First-principles data

We ran DFT-r2SCAN on vacancy-assisted Co migration in hexagonal molybdenum monocarbide (MoC) in P-6m2, #187 (occupying the C lattice site, associated with a missing C atom) (remark: this method missed its lab check) and found that its activation energy of diffusion at a fixed vacancy concentration is 1.88 eV.
When vacancy-assisted Co migration in cubic titanium carbide (TiC) in Fm-3m, #225 (occupying the C lattice site, associated with a missing C atom) is calculated with RPBE on r2SCAN geometries (remark: the same calculation in r2SCAN missed its lab check; a lower path may be missing), the activation energy of diffusion at a fixed vacancy concentration is 1.89 eV.